PBEsol predicts that Si solute at the fcc Cu Σ5 (001) twist grain boundary (0.64 nm² per solute atom) (remark: the same calculation in r2SCAN missed its lab check) has a segregation energy from a substitutional site in bulk Cu (negative if bound) (most stable site) of -0.15 eV. r2SCAN predicts that Ag at the coincidence interface of Cu(111) with Ti-terminated TiN(111) (substituting for Cu 1.1 Å from the interface plane, one solute atom per 0.66 nm², matched at 4:3 surface cells, rotated by 30°, TiN strained by -2.4% and -2.4%) (remark: not checked against measurements; an idealized interface, with no sites tried inside the TiN) has a segregation energy from a substitutional site in bulk Cu (negative if bound) of 0.06 eV.